Calculated properties

HSE06 (partly with r²SCAN force constants) + T-matrix and Boltzmann transport predicts that W_Si in 3C-SiC (q = +1, 1 unpaired spin, defect density 1e20 cm⁻³, without phonon-carrier scattering) (remark: the same calculation in r2SCAN missed its lab check on dopants that give free carriers; the defect's scattering is probably a little low; leaves out scattering by the defect's spin or reorientation; from a small supercell, whose images affect the defect strongly; the force constants are rough) has a relative reduction in κph (300 K) of 71 % and an increase in inverse thermal conductivity at 300 K of 4.6 m K/kW.
optB88-vdW//rev-vdW-DF2 gives SiH₂CH₃(ads) → SiHCH₃(ads) + H(ads) on clean Si-terminated ZrSi₂(021), axes c < a < b (remark: the same calculation in rev-vdW-DF2 missed its lab check) a forward barrier Ea,fwd, referenced to the adsorbed reactant of 0.57 eV.
r2SCAN meta-GGA predicts that amorphous gallium zinc oxide (Ga:Zn = 1:5 in atomic ratio) with interstitial oxygen (defect of charge -1, oxygen–zinc bonds 1.99, 2.01 and 2.08 Å long) (remark: a learned potential made the glass) has a Bader effective charge of that O of -1.07 e.
HSE06 hybrid DFT predicts that Sc- and P-codoped o-Hf₀.₅Zr₀.₅O₂ (Pca2₁), Sc at 9.38% and P at 9.38% of the cation sublattice (zero stress, single Hf₁₃Zr₁₃Sc₃P₃O₆₄ SQS, single domain, axis 1 ∥ long axis, axis 3 ∥ P (fluorite reference)) (remark: not checked against measurements) has a piezoelectric constant e33 of -0.15 C m⁻², a piezoelectric constant e31 of -1.23 C m⁻², a piezoelectric constant e32 of -1.02 C m⁻², a piezoelectric constant e15 of -0.07 C m⁻² and a piezoelectric constant e24 of 0.72 C m⁻².